DFT results

DFT (PBEsol) predicts that Se-site P (P_{Se}) in RuTeSe in Pmn21, #31 (1 in 8) has a unit-cell edge length a of 3.841 Å, a lattice constant b of 6.160 Å, a unit-cell parameter c of 5.080 Å, an average distance from the impurity site to the 4 nearest atoms of 2.445 Å and a volume change per atom of -0.949 %.

DFT (PBE) gives Sn-site Al (Al_{Sn}) (site 4 of 6) in tin silicide Sn3Si4 in R3m, #160 (5.56% Al) a unit-cell edge length a of 4.191 Å, a unit-cell parameter c of 72.94 Å, an average distance from the impurity site to the 4 nearest atoms of 2.464 Å and a volume change per atom of -1.290 %.

PBE+D3(BJ) gives Se-site Sb (Sb_{Se}) (next to 3 Mo) in WMo2S3Se3 in Cm, #8 (1 in 9) a unit-cell edge length a of 12.38 Å, a lattice constant b of 3.238 Å, a unit-cell parameter c of 9.665 Å, an average distance from the impurity site to the 3 nearest atoms of 2.733 Å and a volume change per atom of 0.316 %.

DFT (PBEsol) gives Si substituting for N (site 2 of 3) in YSc4N5 in R-3m (1 in 15) a unit-cell edge length a of 3.265 Å, a unit-cell parameter c of 39.81 Å, an average distance from the impurity site to the 6 nearest atoms of 2.493 Å and a volume change per atom of 4.286 %.

DFT (PBEsol) predicts that a 2D slab of bismuth vanadium carbide BiVC2 has a unit-cell edge length a of 3.334 Å, an average nearest-neighbor distance ⟨dNN⟩ of 2.016 Å, an out-of-plane distance between the outermost atoms of 3.425 Å and a mean bond length at the Bi site for 3-fold coordination of 2.259 Å.

DFT (PBE) gives Fe2PtPd in P4/mmm a unit-cell edge length a of 2.719 Å, a unit-cell parameter c of 7.529 Å, a ρ of 12.32 g/cc, an average nearest-neighbor distance ⟨dNN⟩ of 2.690 Å and a smallest interatomic separation of 2.689 Å.

DFT (PBEsol) gives CdZnTe2 in P-4m2 a unit-cell edge length a of 4.417 Å and a unit-cell parameter c of 6.297 Å.

r2SCAN meta-GGA gives Zr-site Ta (Ta_{Zr}) in ZrMo2 Laves phase (1 in 8) a unit-cell edge length a of 7.575 Å, an average distance from the impurity site to the 16 nearest atoms of 3.159 Å and a volume change per atom of -0.849 %.